First-principles data

ordered BaCd0.5Zn0.5Te2 [I-42m] by r²SCAN+rVV10 => volumetric mass density 6.19 g/cm³, energy above the lowest-energy combination of other phases 55 meV per atom, cohesive energy per atom 3.44 eV atom⁻¹